Simulation summary

Formula  Symmetry  Case  Theory  Remark  Result
Ni2Au  No. 139  -  DFT (r2SCAN)  -  N(E) within ~0.2 eV of E_F 0.935 states/eV per atom; mean Fermi speed 3.256 10⁵ m/s; spin polarisation near the Fermi level -66.07 %; highest spin moment of any atom 0.710 Bohr magnetons
Ti2CTe2  No. 139  pressure: 6 GPa  r2SCAN+D3(BJ)  -  N(E) within ~0.2 eV of E_F 0.590 states/eV per atom
CdMgAg4La2  No. 123  -  optB88-vdW  -  N(E) within ~0.2 eV of E_F 0.946 states/eV per atom
L21 SnCoCu2  -  -  DFT (LDA)  not the ground state  N(E) within ~0.2 eV of E_F 0.783 states/eV per atom; mean Fermi speed 4.081 10⁵ m/s; spin polarisation near the Fermi level -27.73 %; highest spin moment of any atom 0.499 Bohr magnetons
ZrSiTe  No. 129  -  LDA (VWN)  doubtful  N(E) within ~0.2 eV of E_F 0.092 states/eV per atom
GaCuS2  No. 123  under uniaxial strain of -1.6% in the [001] direction  DFT (LDA)  -  N(E) within ~0.2 eV of E_F 0.347 states/eV per atom; mean Fermi speed 7.345 10⁵ m/s; strain-induced change in total energy 2.586 meV/atom; uniaxial tensile stress (negative in compression) -3.591 GPa
ZrCu  No. 221  +2% biaxial strain parallel to (111), zero out-of-plane strain  DFT-PBE  -  N(E) within ~0.2 eV of E_F 1.465 states/eV per atom; mean Fermi speed 2.763 10⁵ m/s; strain-induced change in total energy 10.89 meV/atom; avg. in-plane stress (+ = tension) 4.808 GPa
Ga2Y  No. 191  under uniaxial strain of +3% in the [0001] direction  DFT (LDA)  -  N(E) within ~0.2 eV of E_F 0.396 states/eV per atom; mean Fermi speed 6.547 10⁵ m/s; strain-induced change in total energy 3.767 meV/atom; uniaxial tensile stress (negative in compression) 2.616 GPa